GaCu2Co (space group P4mm) / DFT-PBEsol / net moment: 0.06 μB per atom
Co (space group Fm-3m), +1.2% biaxial strain in the (001) plane / PW91 / net moment: 1.67 μB per atom [experiment: unstrained Co (fcc, Fm-3m): saturation moment per atom 1.7 μB (bulk phase value)]
Co2GeSi (space group P2_1/m) / DFT (LDA) / net moment: 0.02 μB per atom
Fe2Pd (space group C2/m), using the MnFe2 cell parameters / DFT-PBEsol / net moment: 0.00 μB per atom
Al2FeBiO6 (space group R3) / DFT-PBEsol (remark: not the ground state) / net moment: 0.50 μB per atom
Mn2AlB2 MAB phase (space group Cmmm), -1.6% uniaxial strain along [100] / DFT-PBE / net moment: 0.17 μB per atom
GeVCSn (space group P3m1) / DFT-PBEsol / net moment: 0.32 μB per atom
MnVP2S6 (space group C2) / r2SCANh / net moment: 0.20 μB per atom
L10 FeNi (space group P4/mmm) / DFT-PBEsol / net moment: 1.60 μB per atom [experiment: Fe0.5Ni0.5 (alloy, Fm-3m): saturation moment per atom 1.56 μB (single crystal, 300 K, disordered, volume magnetization)]
WVO5 (space group I4mm), using the HfWO5 cell parameters / DFT-PBE / net moment: 0.14 μB per atom
Cu2MoV3O8 (space group C2/m) / DFT-r2SCAN / net moment: 0.00 μB per atom
Mg2VAlO5 (space group Cc) / PBE+U / net moment: 0.22 μB per atom
perovskite rubidium manganese fluoride (space group Pm-3m), under biaxial strain of +2.4% in the (001) plane / DFT-r2SCAN / net moment: 0.00 μB per atom
Mn2K3Cl7 (space group I4/mmm) / DFT (LDA) / net moment: 0.83 μB per atom
Cr4SrO8 (space group R-3m) / DFT-r2SCAN / net moment: 0.77 μB per atom
CoFe2Mn (space group R-3m), +1% axial strain in the [11-20] direction / DFT-PBE (remark: doubtful) / net moment: 0.98 μB per atom
CuCo (space group P-6m2) / DFT-PBEsol / net moment: 0.83 μB per atom
Ni2Ir3FeSi3 (space group P3m1) / DFT-PBEsol / net moment: 0.22 μB per atom
Hf2Dy2O7 (space group Fd-3m), +1.5% axial strain in the [110] direction / DFT-PBEsol / net moment: 0.91 μB per atom
Ni5Pd3 (space group Pm), under biaxial strain of +1.2% in the (001) plane / DFT-PBEsol / net moment: 0.55 μB per atom
CdMn3Se4 (space group P-3m1), at 1.5 GPa / MS2 / net moment: 0.62 μB per atom
Fe2ScAlO6 (space group R3) / mBJ / net moment: 0.00 μB per atom
La2FeCoO6 (space group C2/m) / LAK / net moment: 0.50 μB per atom
manganese(II) oxide (space group R-3m), (0001) biaxial strain, ε∥ = -1.5%, ε⊥ = 0 / WC / net moment: 0.00 μB per atom